[G0W0@ωB97X-D3(BJ)//ωB97X-D3(BJ)] gaseous Nb(NtBu)(OH), name: (tert-butylimido)(hydroxo)niobium (remark: not checked against measurements; a ground state's spin is unsure): ionisation energy of occupied level 1, counted from the highest, degenerate levels grouped = 6.8 eV, ionisation energy of occupied level 2, counted from the highest, degenerate levels grouped = 6.8 eV, ionisation energy of occupied level 3, counted from the highest, degenerate levels grouped = 9.1 eV, ionisation energy of occupied level 4, counted from the highest, degenerate levels grouped = 9.3 eV, ionisation energy of occupied level 5, counted from the highest, degenerate levels grouped = 11.6 eV, ionisation energy of occupied level 6, counted from the highest, degenerate levels grouped = 12.0 eV
[G0W0@ωB97X-D3(BJ)//ωB97X-D3(BJ)] gaseous SiFBr2I, name: dibromofluoroiodosilane: ionisation energy of occupied level 1, counted from the highest, degenerate levels grouped = 10.5 eV, ionisation energy of occupied level 2, counted from the highest, degenerate levels grouped = 11.3 eV, ionisation energy of occupied level 3, counted from the highest, degenerate levels grouped = 11.6 eV, ionisation energy of occupied level 4, counted from the highest, degenerate levels grouped = 12.1 eV, ionisation energy of occupied level 5, counted from the highest, degenerate levels grouped = 13.1 eV, ionisation energy of occupied level 6, counted from the highest, degenerate levels grouped = 13.5 eV
[G0W0@ωB97X-D3(BJ)//ωB97X-D3(BJ)] gaseous MoCp2, name: bis(cyclopentadienyl)molybdenum (remark: not checked against measurements): ionisation energy of occupied level 1, counted from the highest, degenerate levels grouped = 5.7 eV, ionisation energy of occupied level 2, counted from the highest, degenerate levels grouped = 6.5 eV, ionisation energy of occupied level 3, counted from the highest, degenerate levels grouped = 6.8 eV, ionisation energy of occupied level 4, counted from the highest, degenerate levels grouped = 7.0 eV, ionisation energy of occupied level 5, counted from the highest, degenerate levels grouped = 8.5 eV, ionisation energy of occupied level 6, counted from the highest, degenerate levels grouped = 9.6 eV
[G0W0@ωB97X-D3(BJ)//ωB97X-D3(BJ)] gaseous BMe(PH3), name: methyl(phosphine)boron (remark: not checked against measurements; a ground state's spin is unsure): ionisation energy of occupied level 1, counted from the highest, degenerate levels grouped = 6.8 eV, ionisation energy of occupied level 2, counted from the highest, degenerate levels grouped = 7.4 eV, ionisation energy of occupied level 3, counted from the highest, degenerate levels grouped = 11.9 eV, ionisation energy of occupied level 4, counted from the highest, degenerate levels grouped = 12.3 eV, ionisation energy of occupied level 5, counted from the highest, degenerate levels grouped = 13.6 eV, ionisation energy of occupied level 6, counted from the highest, degenerate levels grouped = 13.9 eV
[G0W0@ωB97X-D3(BJ)//ωB97X-D3(BJ)] gaseous LaH, name: lanthanum monohydride (remark: not checked against measurements; spin-contaminated): ionisation energy of occupied level 1, counted from the highest, degenerate levels grouped = 5.6 eV, ionisation energy of occupied level 2, counted from the highest, degenerate levels grouped = 9.2 eV, ionisation energy of occupied level 3, counted from the highest, degenerate levels grouped = 26.2 eV
[G0W0@ωB97X-D3(BJ)//ωB97X-D3(BJ)] gaseous Hf(NMe2)3(OSiH3), name: tris(dimethylamido)(siloxo)hafnium (remark: not checked against measurements): ionisation energy of occupied level 1, counted from the highest, degenerate levels grouped = 8.3 eV, ionisation energy of occupied level 2, counted from the highest, degenerate levels grouped = 10.8 eV, ionisation energy of occupied level 3, counted from the highest, degenerate levels grouped = 11.3 eV, ionisation energy of occupied level 4, counted from the highest, degenerate levels grouped = 13.0 eV, ionisation energy of occupied level 5, counted from the highest, degenerate levels grouped = 13.2 eV, ionisation energy of occupied level 6, counted from the highest, degenerate levels grouped = 13.8 eV
[G0W0@ωB97X-D3(BJ)//ωB97X-D3(BJ)] gaseous BH2(AsH3), name: (arsine)dihydridoboron (remark: not checked against measurements): ionisation energy of occupied level 1, counted from the highest, degenerate levels grouped = 6.8 eV, ionisation energy of occupied level 2, counted from the highest, degenerate levels grouped = 11.8 eV, ionisation energy of occupied level 3, counted from the highest, degenerate levels grouped = 12.1 eV, ionisation energy of occupied level 4, counted from the highest, degenerate levels grouped = 13.9 eV, ionisation energy of occupied level 5, counted from the highest, degenerate levels grouped = 14.3 eV, ionisation energy of occupied level 6, counted from the highest, degenerate levels grouped = 14.6 eV
[G0W0@ωB97X-D3(BJ)//ωB97X-D3(BJ)] gaseous AsBr2, name: arsenic dibromide (remark: not checked against measurements): ionisation energy of occupied level 1, counted from the highest, degenerate levels grouped = 8.7 eV, ionisation energy of occupied level 2, counted from the highest, degenerate levels grouped = 10.7 eV, ionisation energy of occupied level 3, counted from the highest, degenerate levels grouped = 10.9 eV, ionisation energy of occupied level 4, counted from the highest, degenerate levels grouped = 11.2 eV, ionisation energy of occupied level 5, counted from the highest, degenerate levels grouped = 11.7 eV, ionisation energy of occupied level 6, counted from the highest, degenerate levels grouped = 12.5 eV
[G0W0@ωB97X-D3(BJ)//ωB97X-D3(BJ)] gaseous SiBr4, name: silicon tetrabromide: ionisation energy of occupied level 1, counted from the highest, degenerate levels grouped = 10.9 eV, ionisation energy of occupied level 2, counted from the highest, degenerate levels grouped = 11.6 eV, ionisation energy of occupied level 3, counted from the highest, degenerate levels grouped = 12.1 eV, ionisation energy of occupied level 4, counted from the highest, degenerate levels grouped = 14.1 eV, ionisation energy of occupied level 5, counted from the highest, degenerate levels grouped = 17.5 eV
[G0W0@ωB97X-D3(BJ)//ωB97X-D3(BJ)] gaseous TiF3(OH), name: trifluoro(hydroxo)titanium (remark: not checked against measurements): ionisation energy of occupied level 1, counted from the highest, degenerate levels grouped = 13.4 eV, ionisation energy of occupied level 2, counted from the highest, degenerate levels grouped = 15.0 eV, ionisation energy of occupied level 3, counted from the highest, degenerate levels grouped = 15.3 eV, ionisation energy of occupied level 4, counted from the highest, degenerate levels grouped = 15.7 eV, ionisation energy of occupied level 5, counted from the highest, degenerate levels grouped = 16.1 eV, ionisation energy of occupied level 6, counted from the highest, degenerate levels grouped = 16.5 eV
[G0W0@ωB97X-D3(BJ)//ωB97X-D3(BJ)] gaseous TiMe3, name: trimethyltitanium (remark: not checked against measurements): ionisation energy of occupied level 1, counted from the highest, degenerate levels grouped = 7.7 eV, ionisation energy of occupied level 2, counted from the highest, degenerate levels grouped = 9.4 eV, ionisation energy of occupied level 3, counted from the highest, degenerate levels grouped = 10.3 eV, ionisation energy of occupied level 4, counted from the highest, degenerate levels grouped = 10.3 eV, ionisation energy of occupied level 5, counted from the highest, degenerate levels grouped = 13.4 eV, ionisation energy of occupied level 6, counted from the highest, degenerate levels grouped = 13.7 eV
[G0W0@ωB97X-D3(BJ)//ωB97X-D3(BJ)] gaseous ZrCl2(OtBu), name: (tert-butoxo)dichlorozirconium (remark: not checked against measurements): ionisation energy of occupied level 1, counted from the highest, degenerate levels grouped = 7.3 eV, ionisation energy of occupied level 2, counted from the highest, degenerate levels grouped = 11.1 eV, ionisation energy of occupied level 3, counted from the highest, degenerate levels grouped = 11.3 eV, ionisation energy of occupied level 4, counted from the highest, degenerate levels grouped = 11.7 eV, ionisation energy of occupied level 5, counted from the highest, degenerate levels grouped = 11.8 eV, ionisation energy of occupied level 6, counted from the highest, degenerate levels grouped = 12.5 eV
[G0W0@ωB97X-D3(BJ)//ωB97X-D3(BJ)] gaseous CaMe, name: methylcalcium (remark: not checked against measurements): ionisation energy of occupied level 1, counted from the highest, degenerate levels grouped = 5.8 eV, ionisation energy of occupied level 2, counted from the highest, degenerate levels grouped = 8.1 eV, ionisation energy of occupied level 3, counted from the highest, degenerate levels grouped = 8.4 eV, ionisation energy of occupied level 4, counted from the highest, degenerate levels grouped = 12.3 eV, ionisation energy of occupied level 5, counted from the highest, degenerate levels grouped = 20.2 eV
[G0W0@ωB97X-D3(BJ)//ωB97X-D3(BJ)] gaseous InHMe, name: hydrido(methyl)indium (remark: not checked against measurements): ionisation energy of occupied level 1, counted from the highest, degenerate levels grouped = 7.3 eV, ionisation energy of occupied level 2, counted from the highest, degenerate levels grouped = 9.5 eV, ionisation energy of occupied level 3, counted from the highest, degenerate levels grouped = 10.2 eV, ionisation energy of occupied level 4, counted from the highest, degenerate levels grouped = 12.8 eV, ionisation energy of occupied level 5, counted from the highest, degenerate levels grouped = 13.6 eV, ionisation energy of occupied level 6, counted from the highest, degenerate levels grouped = 13.9 eV